Task: estimate the HSE06@PBE result for a nanosheet of SiSSe (bilayer, 180° twist, Se on top of Se).
Answer: calculated band gap 1.13 eV

Q: What does DFT (PBEsol) give for TiAl (P-6m2) (SL with (m, n) = (1, 1))?
A: The Drude plasma energy (mean over directions) is 4.702 eV, the Drude plasma energy (in the basal plane) is 5.150 eV, the Drude plasma energy (along c) is 3.647 eV, the resistivity times mean free path, ρλ (mean over directions) is 7.676 10⁻¹⁶ Ω m², the resistivity times mean free path, ρλ (in the basal plane) is 6.511 10⁻¹⁶ Ω m² and the resistivity times mean free path, ρλ (along c) is 11.95 10⁻¹⁶ Ω m².